{"compound": "3-atom antimony nucleus on the clean distorted cubic TaN(100) surface", "system": "lowest in energy among the heaped or upright isomers", "method": "PBEsol", "remark": "a soft, vacancy-free slab, unlike the real crystal", "d_min(Sb-Sb) in the cluster [Å]": 2.75, "shortest distance to a surface Ta atom [Å]": 2.98, "net Bader charge of the cluster [e]": -0.61, "cluster net spin magnetic moment from Hirshfeld analysis [μB]": 0.0, "cluster/support interaction energy with the isolated cluster kept at its adsorbed geometry (positive for attraction) [eV]": 3.14}
{"compound": "Sb ad-cluster of 5 atoms on Ru(0001)", "system": "most stable isomer lying flat on the surface", "method": "r2SCAN+rVV10", "d_min(Sb-Sb) in the cluster [Å]": 3.14, "shortest distance to a surface Ru atom [Å]": 2.60, "net Bader charge of the cluster [e]": 0.93, "cluster net spin magnetic moment from Hirshfeld analysis [μB]": 0.0, "cluster/support interaction energy with the isolated cluster kept at its adsorbed geometry (positive for attraction) [eV]": 18.54}
{"compound": "a 4-atom Sb cluster on bare β-Mo2N(001)", "system": "lowest flat-lying form", "method": "PBEsol", "d_min(Sb-Sb) in the cluster [Å]": 2.80, "shortest distance to a surface N atom [Å]": 2.61, "net Bader charge of the cluster [e]": -0.68, "cluster net spin magnetic moment from Hirshfeld analysis [μB]": 0.0, "cluster/support interaction energy with the isolated cluster kept at its adsorbed geometry (positive for attraction) [eV]": 13.08}
{"compound": "2-atom Sb cluster on bare NiSi(010), in the setting Pnma, whose b is the shortest axis", "system": "best structure found, including reacted configurations", "method": "r2SCAN+rVV10", "remark": "may include a change of the surface itself; it reacts with the surface, and a lower structure may well be missing; the thin slab distorts; the surface is metastable, as it has a lower form", "d_min(Sb-Sb) in the cluster [Å]": 2.88, "shortest distance to a surface Ni atom [Å]": 2.56, "net Bader charge of the cluster [e]": 0.10, "cluster net spin magnetic moment from Hirshfeld analysis [μB]": 0.0, "cluster/support interaction energy with the isolated cluster kept at its adsorbed geometry (positive for attraction) [eV]": 5.50}
{"compound": "Sb_5 cluster on Si(111):H with each top-layer Si atom bonded to one H", "system": "lowest in energy among the heaped or upright isomers", "method": "r2SCAN+rVV10", "d_min(Sb-Sb) in the cluster [Å]": 2.81, "shortest distance to a surface H atom [Å]": 3.06, "net Bader charge of the cluster [e]": 0.07, "cluster net spin magnetic moment from Hirshfeld analysis [μB]": 0.9, "cluster/support interaction energy with the isolated cluster kept at its adsorbed geometry (positive for attraction) [eV]": 0.50}
{"compound": "a 5-atom Sb cluster on W(110)", "system": "lowest flat-lying form", "method": "r2SCAN+rVV10", "d_min(Sb-Sb) in the cluster [Å]": 3.13, "shortest distance to a surface W atom [Å]": 2.67, "net Bader charge of the cluster [e]": -1.06, "cluster net spin magnetic moment from Hirshfeld analysis [μB]": 0.0, "cluster/support interaction energy with the isolated cluster kept at its adsorbed geometry (positive for attraction) [eV]": 18.61}
{"compound": "Sb_4 cluster on monolayer MoS2", "system": "lowest in energy among the heaped or upright isomers", "method": "r2SCAN+rVV10", "d_min(Sb-Sb) in the cluster [Å]": 2.82, "shortest distance to a surface S atom [Å]": 3.77, "net Bader charge of the cluster [e]": 0.12, "cluster net spin magnetic moment from Hirshfeld analysis [μB]": 0.0, "cluster/support interaction energy with the isolated cluster kept at its adsorbed geometry (positive for attraction) [eV]": 0.60}
{"compound": "a 3-atom Sb cluster on α-cristobalite SiO2(101) with 4.9 single silanols per nm²", "system": "lowest heaped or upright form", "method": "r2SCAN+rVV10", "d_min(Sb-Sb) in the cluster [Å]": 2.68, "shortest distance to a surface H atom [Å]": 2.91, "net Bader charge of the cluster [e]": 0.08, "cluster net spin magnetic moment from Hirshfeld analysis [μB]": 1.0, "cluster/support interaction energy with the isolated cluster kept at its adsorbed geometry (positive for attraction) [eV]": 0.43}
{"compound": "a 6-atom Sb cluster on bare monoclinic HfO2(-111)", "system": "lowest flat-lying form", "method": "r2SCAN+rVV10", "remark": "the flat form isn't level", "d_min(Sb-Sb) in the cluster [Å]": 2.77, "shortest distance to a surface O atom [Å]": 2.03, "net Bader charge of the cluster [e]": 0.34, "cluster net spin magnetic moment from Hirshfeld analysis [μB]": 0.0, "cluster/support interaction energy with the isolated cluster kept at its adsorbed geometry (positive for attraction) [eV]": 4.10}
{"compound": "a 4-atom Sb cluster on Ti(0001)", "system": "lowest flat-lying form", "method": "PBEsol", "remark": "the program warned about an electronic state; the slab's magnetism may be an artefact", "d_min(Sb-Sb) in the cluster [Å]": 3.15, "shortest distance to a surface Ti atom [Å]": 2.62, "cluster net spin magnetic moment from Hirshfeld analysis [μB]": 0.0, "cluster/support interaction energy with the isolated cluster kept at its adsorbed geometry (positive for attraction) [eV]": 14.33}
{"compound": "clean α-Al2O3(0001) surface with an adsorbed Sb_3 cluster", "system": "most stable isomer lying flat on the surface", "method": "r2SCAN+rVV10", "remark": "the flat form isn't level", "d_min(Sb-Sb) in the cluster [Å]": 2.77, "shortest distance to a surface O atom [Å]": 2.15, "net Bader charge of the cluster [e]": 0.02, "cluster net spin magnetic moment from Hirshfeld analysis [μB]": 0.7, "cluster/support interaction energy with the isolated cluster kept at its adsorbed geometry (positive for attraction) [eV]": 2.05}